According to revTPSS, RbClO₃ (#160) has a computed VBM–CBM gap of 5.6 eV.
According to G₀W₀@PBE, HgBa₂S₅ (#62) (on the r2SCAN+rVV10 structure) has a computed VBM–CBM gap of 3.0 eV.